- indium gallium oxide (amorphous, 1 In per 2 Ga), In atom (with a share of the trapped electrons; neighbours O at 2.08, 2.30, 2.33, 2.39 and 2.41 Å; nearest metal In at 2.92 Å; 2.48 Å from the defect) at interstitial H (charge -1; as a hydroxyl; nearest metals In at 2.5 Å, In at 2.5 Å, In at 2.5 Å, Ga at 2.9 Å and Ga at 3.1 Å): LAK ΔSCF on r²SCAN geometries (remark: not checked against measurements; a learned potential made the glass; metals trap two of the electrons, and in HSE06 such forms are almost never as stable as charge +1; includes a lasting rearrangement of the glass; without the cell's charged background, about 0.2 eV higher per unit of positive charge) In 3d core-level binding energy shift relative to the In average in the defect-free film -0.56 eV
- O-precovered Ru(0001) (5.9 O per nm²) with adsorbed CH$_{3}$O, simulation cell of 1.02 nm² in the surface plane: rev-vdW-DF2 (remark: this method missed its lab check on clean surfaces) formation energy referenced to gas-phase CH$_{4}$, H$_{2}$O and H$_{2}$ 0.63 eV, change in E$_{ads}$ with respect to the pristine surface (positive = less strongly bound) 0.29 eV
- (Sr, Zr) co-doped layered hexagonal AlN with 8.33% Sr and 8.33% Zr on the cation sites, layers held flat, relaxed lattice parameters and positions (zero stress), one Al$_{40}$Sr$_{4}$Zr$_{4}$N$_{48}$ SQS, no configurational averaging: r²SCAN+rVV10 effective coordination number (ECN) of Al 4.2, mean interatomic distance from Al to its bonded neighbors 1.952 Å, effective coordination number (ECN) of Sr 4.9, mean interatomic distance from Sr to its bonded neighbors 2.350 Å, effective coordination number (ECN) of Zr 4.8, mean interatomic distance from Zr to its bonded neighbors 2.117 Å
- gaseous MgH(OH), name: hydrido(hydroxo)magnesium: binary-encounter-Bethe (BEB) theory on G0W0 levels//ωB97X-D3(BJ) (remark: not checked against measurements) k$_{ion}$ (Maxwellian electrons, k$_{BT}$ = 2 eV) 2e-16 m³/s, k$_{ion}$ (Maxwellian electrons, k$_{BT}$ = 3 eV) 1.6e-15 m³/s, k$_{ion}$ (Maxwellian electrons, k$_{BT}$ = 5 eV) 9.8e-15 m³/s, k$_{ion}$ (Maxwellian electrons, k$_{BT}$ = 10 eV) 4.5e-14 m³/s
- ordered Hf$_{0.5}$Zr$_{0.5}$O$_{2}$ (space group Pc), oxygen-site nitrogen, initially on an O site coordinated by 2 Hf + 2 Zr (mean bond 2.19 Å), after trapping an electron on an O site with 2 Hf + 2 Zr (mean bond 2.19 Å), magnetic moment 0 μB for q = +5 and 1 μB for q = +4, q = +4 in its metastable geometry: r2SCAN (remark: it has rearranged away from the named sites; one charge is never the lowest (negative U); an unsure charge correction; the carrier changes its orbital on the way; one vibration describes it poorly; a lower structure may be missing; the host also self-traps holes; such barriers missed their lab check, and real ones can be far lower) classical hole capture barrier at charge +4 from the configuration coordinate diagram 0.85 eV
- N on Si's site near the interface of nitrided SiO2 on Si(001), at a depth of 2.6 Å in the Si from interface 1: HSE06 (remark: one site in one model; includes a wider rearrangement of the stack; its rebonding leaves an atom further out short of a bond; this method missed its lab check) thermodynamic charge-state transition energy (+1/0) from the top of the silicon valence band 0.11 eV
- bare p(2x2) Ge(100) slab with buckled Ge–Ge dimers, band of the skeletal bend at Ge bonded to three Ge and N (one mode per cell) at the reacting site after the step Hf(NEtMe)4 → Hf(NEtMe)3* + NEtMe*, lateral cell size 1.3 nm²: rev-vdW-DF2 (remark: the product may have lower forms) band position (harmonic approximation) 304 cm-1
- uncovered (100) face of Si$_{0.5}$Ge$_{0.5}$, reconstructed into asymmetric dimers with primitive (2×2) periodicity, surface Ge atom (bonded to 2 Si and Ge, and to Hf of the adsorbate; 0.2 Å below the adsorbate-free surface's top heavy atom; one of 2 alike) beside intact adsorbed HfCl4, coverage 0.82 × 10¹⁴ cm⁻²: r²SCAN ΔSCF on r²SCAN+rVV10 geometries (remark: its lab check passed, but had no case like this; one random arrangement of the alloy; a 3p hole stands in for the 3d one) BE(Ge 3d5/2) relative to E$_{vac}$ of the surface prior to adsorption (single-line experimental calibration) 33.45 eV, XPS chemical shift of Ge 3d5/2 from the substrate component -0.46 eV, initial-state contribution to the Ge 3d5/2 core-level shift relative to the substrate peak -0.46 eV, final-state contribution to the Ge 3d5/2 core-level shift relative to the substrate peak 0.00 eV
- indium zinc oxide (amorphous, 1 In per 2 Zn), O atom (bonded to 1 In and 3 Zn; 3.26 Å from the defect) at interstitial H (charge -1; as H on metal; nearest metals Zn at 1.7 Å, In at 2.0 Å, Zn at 2.7 Å, In at 2.8 Å and Zn at 2.9 Å): HSE06 on r²SCAN geometries (remark: such values missed their lab check; a learned potential made the glass; usually not the lowest form at this charge; includes a lasting rearrangement of the glass) electric quadrupole coupling constant C_Q of the O-17 nucleus -2.77 MHz
- gaseous Ru(CO)2(NH3), name: amminedicarbonylruthenium: binary-encounter-Bethe (BEB) theory on G0W0 levels//ωB97X-D3(BJ) (remark: not checked against measurements) peak electron-impact TICS 17.8 Å², electron energy at the ionization cross section maximum 78 eV
- cubic Y2O3 (space group Ia-3), Sc on Y's site, on the Y site with 6 O neighbours at a mean 2.28 Å, net spin 1 μB at charge +1 and 0 μB at charge 0: DD-r²SCAN (remark: the host itself traps this carrier about as well) donor level (0/+) above E$_{v}$ 0.99 eV, donor level (0/+) below E$_{c}$ 5.83 eV
- alpha-quartz SiO$_{2}$, silicon-site zirconium complexed with an oxygen interstitial, charge -1, spin 1/2, about C1 symmetry, nucleus: O with 1 Si at 1.79 Å, 1 O at 2.04 Å and 1 Zr at 2.06 Å, part of the defect and with the most spin: r²SCAN on HSE06 geometries (remark: in a test radical the isotropic part was over 25% off the all-electron value) ¹⁷O isotropic hyperfine coupling constant -66.2 MHz, anisotropic ¹⁷O hyperfine coupling constant b (A∥ = a + 2b) -94.8 MHz
- interface model of orthorhombic Hf$_{0.5}$Zr$_{0.5}$O$_{2}$(100) on a-SiO$_{2}$, O atom (bonded to 1 Si at 1.73 Å, 1 Zr at 2.14 Å and 1 Hf at 2.14 Å; 5.4 Å from the defect's centre; 0.3 Å into the amorphous SiO2 from the interface) at interstitial H (charge -1; 0.4 Å into the amorphous SiO2 from the interface) in a stack: r²SCAN ΔSCF on HSE06 geometries (remark: atoms' shifts narrowly missed their lab check; one small model of the interface; the alloy is an ordered stand-in) O 1s BE shift vs. the same atom without the defect -0.20 eV
- single germanium atom on the (110) face of tantalum: r²SCAN+rVV10 distance to the closest Ta atom at the energetically most favorable site 2.51 Å, z$_{ad}$ − z$_{top}$(clean) at the lowest-energy site 1.63 Å, net Bader charge at the lowest-energy adsorption site -0.85 e, Hirshfeld spin moment (absolute value) of the adsorbed atom at its global-minimum adsorption site 0.00 μ_B
- o-HfO$_{2}$ (space group Pca2$_{1}$), hafnium-site lanthanum complexed with the hydrogen interstitial, charge -1, spin 1/2, about C1 symmetry, nucleus: Hf with 7 O at 2.02 to 2.26 Å, 4.28 Å from the atom with the most spin: r²SCAN on HSE06 geometries (remark: this charge is never the stable one; the electron may be partly the host's own; the isotropic part lacks core polarization) Hf-177 isotropic HFCC 19.5 MHz, ¹⁷⁷Hf dipolar HFC A$_{dip}$ (A∥ = A$_{iso}$ + 2A_dip) 1.12 MHz
- Sn_Ga defect near the interface between amorphous HfO$_{2}$ and the amorphous InGaZnO$_{4}$ beneath it, 1.2 angstroms inside the InGaZnO$_{4}$ (amorphous) from interface 1: HISS (remark: one site in one model; one charge is only metastable; the glass itself may hold the carrier; includes a wider rearrangement of the stack; an unsure charge correction; the same calculation in HSE06 missed its lab check) +1/-1 trap level above the valence band edge of amorphous InGaZnO$_{4}$ 4.33 eV
- gas-phase oxidative addition CuCp + HCl → CuHCpCl: ωB97M-V//ωB97X-D3(BJ) Eckart tunneling coefficient at the highest-lying TS of the triplet channel at 100 °C 1, Eckart tunneling coefficient at the highest-lying TS of the triplet channel at 200 °C 1, Eckart tunneling coefficient at the highest-lying TS of the triplet channel at 300 °C 1, Eckart tunneling coefficient at the highest-lying TS of the triplet channel at 400 °C 1
- Si-site Ru at the coincidence heterointerface of CoSi$_{2}$(111) (Si termination) with Si$_{3}$N$_{4}$(0001) (β phase), interfacial solute density of one atom per 0.49 nm², 4:1 surface cells in coincidence at 0°, Si$_{3}$N$_{4}$ side strained by -1.2% and -1.2%: r2SCAN (remark: not checked against measurements; an idealized interface, with no sites tried inside the Si3N4; depends on the coverage, as the cell is narrow) ΔE$_{seg}$ for the lowest-energy segregation site, bulk CoSi$_{2}$ substitutional reference (negative = attractive) -0.44 eV
- β-Si$_{3}$N$_{4}$(0001) with 6.0 NH$_{2}$/nm² and 6.0 NH/nm², band of the N-H stretch of weakly hydrogen-bonded NH bonded to two Si (one mode per cell) at the reacting site before the step N-H* + N-HfCl3* → (N)2HfCl2* + HCl (earlier: HfCl4 binds at N-H and loses Cl as HCl), lateral cell size 1.5 nm²: r²SCAN+rVV10 (remark: such values missed their lab check in r2SCAN+rVV10) band position (harmonic approximation) 3493 cm-1, harmonic wavenumber after deuteration (H → D) 2553 cm-1
- OH/H-terminated Si(100)-(2×1) (one of each per dimer, all OH on the same side of the dimer row), band of the O-H stretch of OH bonded to Si (one mode per cell) at the reacting site before the step O-H* + SiMe3(NMe2) → O-SiMe3* + HNMe2, lateral cell size 1.2 nm²: r²SCAN+rVV10 (remark: not checked against measurements) infrared intensity I$_{⊥}$ (per cell, field perpendicular to the surface plane) 20 km/mol
- wet-etch step in which aqueous F⁻ breaks the Si-O bond of the SiO$_{2}$ cluster model Si(OSiH$_{3}$)F$_{2}$-OSiH$_{3}$, no further explicit solvent waters, etchant at 1 M, associative pathway: r²SCAN-D4/SMD//B3LYP-D4 (remark: this method missed its lab check; rough, as its top isn't a saddle; with so few waters the barrier may be far off) Gibbs free energy of activation ΔG‡ at 25 °C for the greatest climb from the reactants or any previously reached minimum 118.3 kJ/mol, log10 of the Eyring rate constant per bond (s⁻¹) at 25 °C and 1 M etchant -7.9
- anatase TiO$_{2}$(001) hydroxylated to 4.7 terminal OH groups/nm², surface Ti atom (bonded to 5 O, and to F of the adsorbate; 1.3 Å below the adsorbate-free surface's top heavy atom; one of 2 alike) beside reacted F2 (split into 2 × F (on Ti)), coverage 0.78 × 10¹⁴ cm⁻²: r²SCAN ΔSCF on r²SCAN+rVV10 geometries (remark: its lab check passed, but had no case like this; the real surface's full reconstruction is left out; its calibration, in a metal, may not carry over; other products may be lower; less sure for a transition metal in a compound) BE(Ti 2p3/2) relative to E$_{vac}$ of the surface prior to adsorption (single-line experimental calibration) 463.52 eV
- gaseous SeCl(NiPr2), name: chloro(diisopropylamido)selenium: G0W0@ωB97X-D3(BJ)//ωB97X-D3(BJ) ionisation energy of occupied level 13, counted from the highest, degenerate levels grouped 16.8 eV, ionisation energy of occupied level 14, counted from the highest, degenerate levels grouped 18.1 eV
- indium gallium oxide (amorphous, 3 In per 1 Ga), In atom (neighbours O at 2.06, 2.09, 2.18, 2.24 and 2.28 Å; nearest metal Ga at 3.03 Å; 2.2 Å from the defect) at an O vacancy with one H 3.9 Å away (charge 0; as H on metal; the missing O was bonded to 1 In and 2 Ga; the metals nearest to the vacant site are Ga at 1.4 Å, In at 2.2 Å, In at 2.5 Å, In at 2.6 Å and In at 3.6 Å): HSE06 on r²SCAN geometries (remark: not checked against measurements; a learned potential made the glass; this method's Ga and In couplings were 30 to 70% too small in two measured radicals; the isotropic part lacks core polarization; this form is never the stable one in HSE06) A$_{iso}$(¹¹⁵In) 469 MHz, principal ¹¹⁵In hyperfine coupling constant of least magnitude 442 MHz, ¹¹⁵In HFCC (intermediate-magnitude principal component) 443 MHz, largest-magnitude eigenvalue of the In-115 hyperfine matrix 522 MHz
- the reaction AlI3* → AlI2* + I* on Al-terminated γ-TiAl(110) precovered with 17.5 F per nm², 1.37 nm² cell: rev-vdW-DF2 (remark: this method missed its lab check on clean surfaces' barriers; the surface itself rearranges; the layer rearranges into a higher form than its reference, and a lower one may exist; it may split as it lands; the layer has a lower arrangement that the search missed; the layer rearranges into a lower form than its reference; the search may have missed a lower arrangement of the layer; may include a further rebuilding of the surface; the path may rise further; only an estimate, as no saddle converged) activation barrier relative to the adsorbed reactant 0.38 eV
- Si–Sb bond rupture of SiH$_{2}$(OH)–SbH$_{2}$, a Si:Sb cluster model, by water-solvated NH$_{2}$O⁻, 3 additional explicit water molecules, 1 M etchant, associative mechanism: r²SCAN-D4/SMD//B3LYP-D4 (remark: this method missed its lab check; the change with temperature is unreliable) log10 of the Eyring rate constant per bond (s⁻¹) at 80 °C and 1 M etchant 7.6
- fluorinated (111) face of bixbyite-structured In$_{2}$O$_{3}$ carrying 3.4 bridging fluorine atoms per square nanometer, C atom (in C5HF6O2; bonded to 3 F and C; one of 2 alike) of reacted hexafluoroacetylacetone (enol) (split into C5HF6O2 (on In) and H (on O)), coverage 0.56 × 10¹⁴ cm⁻²: r²SCAN on r²SCAN+rVV10 geometries (remark: other products may be lower) Bader charge on C in the ground state 1.87 e, QTAIM charge of C in the presence of the core hole, including the hole's charge 0.91 e, extra electrons in the adsorbate's Bader volumes with the core hole relative to the ground state (overestimate of charge transfer) 0.12, initial-state ΔBE(C 1s) range across like atoms (max − min) 0.33 eV
- tetragonal RuO$_{2}$ (space group P4$_{2}$/mnm), one F atom captured by the O monovacancy, F coordinated by 3 Ru and 1 O: r²SCAN+rVV10 on rescaled r²SCAN geometries (remark: not checked against measurements; run without spin, though r2SCAN would give the crystal moments) binding energy of interstitial fluorine to the vacancy excluding ZPE (positive for attraction) 6.40 eV, zero-point-corrected vacancy binding energy E$_{bind}$ of interstitial F (ZPE from r2SCAN, positive when binding is favorable) 6.41 eV
- gallium zinc oxide (amorphous, 1 Ga per 1 Zn), Ga atom (with a share of the trapped electrons; neighbours O at 1.86, 1.91 and 1.91 Å; nearest metal Zn at 2.57 Å; 1.55 Å from the defect) at an O vacancy (charge 0; the missing O was bonded to 1 Ga and 2 Zn; nearest metals Ga at 1.5 Å, Zn at 1.6 Å, Zn at 1.7 Å, Zn at 3.5 Å and Zn at 3.6 Å): r²SCAN ΔSCF (remark: not checked against measurements; a learned potential made the glass) Ga 2p core-level binding energy shift relative to the Ga average in the defect-free film -0.15 eV
- gas-phase ion-pair formation e⁻ + SnMe2(NMe2) → SnMe2⁻ + NMe2⁺ (rearranged) + e⁻: PBE0-D3(BJ)//ωB97X-D3(BJ) (remark: not checked against measurements) thermodynamic threshold energy at 0 K 6.67 eV
- InN(0001) with H background coverage around the reaction site, reaction GaCl3(g) + NH2* → NH(GaCl2)* + HCl(g) (exchange with a surface group; the two bonds swap partners) at a surface In atom, 3/4 ML H, with an H-terminated In neighbour, 1.30 nm² supercell: r²SCAN+rVV10 (remark: not checked against measurements; other bonds change too; the saddle may be that of another motion; the surface rearranged as it relaxed) energy barrier measured from an intermediate 2.73 eV, transition-state energy relative to the separated reactants -0.43 eV, ΔE‡_rev (referenced to an intermediate) 1.39 eV, overall energy barrier including desorption (largest rise from any state to a later one) 2.93 eV
- a-InGaZnO$_{4}$ with OH coverage of 6.9 nm⁻², surface O atom (bonded to H, Ga and In, and to Ga of the adsorbate; donating an H bond to O; 2.0 Å below the adsorbate-free surface's top heavy atom) beside the adsorbed product of the step O-H* + O-GaMe2* → (O)2GaMe* + CH4 (earlier: GaMe3 binds at O-H and loses Me as CH4), coverage 0.86 × 10¹⁴ cm⁻²: r²SCAN on r²SCAN+rVV10 geometries (remark: one small patch, and a learned potential made the glass; the surface is metastable, as it has a lower form; the product may have lower forms) Bader charge on O in the ground state -1.35 e, QTAIM charge of O in the presence of the core hole, including the hole's charge -0.88 e